Formula & Symmetry & System & Method & Beryllium vacancy energy E$_{vac}$ with the random-phase approximation (RPA) correction [eV] \\
\hline
Be2GeSiN4 & I-4 & neutral Be vacancy & r2SCAN with the RPA's correction & 7.77 \\